PET-OMAD-S (machine-learned potential) predicts that a neutral Cu interstitial in SiC in P63mc (under +3.6% of biaxial strain in the (0001) plane, 32-atom cell, Si-rich) has a defect formation energy of 3.8 eV.